{"compound": "NaGaTe2", "space_group": "I-42d", "method": "r²SCAN", "volume [Å³/atom]": 33.7}
{"compound": "InGaAl10N6P6", "space_group": "#1", "method": "SevenNet-0 (machine-learned potential)", "volume [Å³/atom]": 15.5}